Computed values

* AlSb, beryllium-on-aluminum substitution (Be_Al), Δμi = 0 for all elements, relative to the elemental phases: hybrid DFT (HSE06) (remark: not checked against measurements) formation energy with Fermi level in mid gap 0.52 eV, most stable charge with Fermi level in mid gap -1 e, formation energy with Fermi level at valence band top (charge -1) 1.40 eV
* 2H-WS2 (P63/mmc, hexagonal), molybdenum-on-tungsten substitution (Mo_W), Δμi = 0 for all elements, relative to the elemental phases: r2SCAN+rVV10 with HSE06 band edges (remark: not checked against measurements) formation energy with Fermi level in mid gap -0.25 eV, most stable charge with Fermi level in mid gap 0.00 e
* ferroelectric orthorhombic ZrO2, antimony-on-zirconium substitution (Sb_Zr), Δμi = 0 for all elements, relative to the elemental phases: rev-vdW-DF2 with HSE06 band edges (remark: not checked against measurements) formation energy with Fermi level in mid gap 7.25 eV, most stable charge with Fermi level in mid gap 1 e
* cubic Y2O3 (Ia-3), interstitial H, with the pure elements as reservoirs: hybrid DFT (HSE06) (remark: a lower state may be missing; not checked against measurements) formation energy with Fermi level in mid gap 0.00 eV, most stable charge with Fermi level in mid gap 1 e, formation energy with Fermi level at valence band top (charge +1) -2.83 eV, formation energy with Fermi level at valence band top (charge -1) 4.14 eV
* zinc-blende GaP (F-43m), In on Ga's site, with the pure elements as reservoirs: r2SCAN with HSE06 band edges (remark: not checked against measurements) formation energy with Fermi level in mid gap 0.53 eV, most stable charge with Fermi level in mid gap 0.00 e
* ceria (CeO2), tantalum-on-cerium substitution (Ta_Ce), Δμi = 0 for all elements, relative to the elemental phases: r2SCAN with HSE06 band edges (remark: not checked against measurements) formation energy with Fermi level in mid gap 1.38 eV, most stable charge with Fermi level in mid gap 1 e
* diamond cubic Si (Fd-3m), Tl on Si's site, with the pure elements as reservoirs: rev-vdW-DF2 with HSE06 band edges (remark: not checked against measurements) formation energy with Fermi level in mid gap 2.25 eV, most stable charge with Fermi level in mid gap -1 e
* h-BN (P63/mmc, hexagonal), fluorine-on-nitrogen substitution (F_N), Δμi = 0 for all elements, relative to the elemental phases: rev-vdW-DF2 with HSE06 band edges (remark: not checked against measurements) formation energy with Fermi level in mid gap 2.99 eV, most stable charge with Fermi level in mid gap 0.00 e